Calculated properties

We ran rev-vdW-DF2 on Ga1 Se2 Ta2 [R3̄m, rhombohedral] (biaxially strained by -1.5% in the (0001) plane) and found that its volume is 19.3 Å³ per atom.